| Crystal | System | Method | Remark | Result |
|---|---|---|---|---|
| Si(111) with a single hydrogen atom chemisorbed on each first-layer silicon atom | etch step (*Si)3Si• + Br2(g) → (*Si)3SiBr + Br(g) (the dangling bond taking Br from Br2), 1.15 nm² cell | r2SCAN+rVV10 | not checked against measurements | desorption energy of the gas-phase product 0.46 eV |
| amorphous SiO2 with 4.1 OH per nm² | reaction O-H* + O-InMe2* → (O)2InMe* + CH4 (later ligand exchange; following O-H* + InMe3 → O-InMe2* + CH4; the grafted In is bonded to one O of the surface), 1.45 nm² cell | HSE06-D3(BJ)//r2SCAN+rVV10 | not checked against measurements; includes a rearrangement after desorption; one patch of a glass that a learned potential made | desorption energy of the gaseous product -0.14 eV |
| Ge(110) with a single hydrogen atom chemisorbed on each first-layer germanium atom | etch step (*Ge)(*GeH)2GeH + HBr(g) → (*Ge)(*GeH)2GeBr + H2(g) (HBr replacing H), 1.36 nm² cell | r2SCAN+rVV10 | not checked against measurements; includes a rearrangement after desorption | desorption energy of the gas-phase product -0.60 eV |
| β-Si₃N₄(0001), surface coverage 6.0 NH₂ nm⁻² and 6.0 NH nm⁻² | reaction N-H* + SiMe3(NEt2) → N-SiMe3* + HNEt2 (first ligand exchange), 1.50 nm² cell | rev-vdW-DF2//r2SCAN+rVV10 | not checked against measurements; includes a rearrangement after desorption; the by-product is still bonded | desorption energy of the gaseous product -1.53 eV |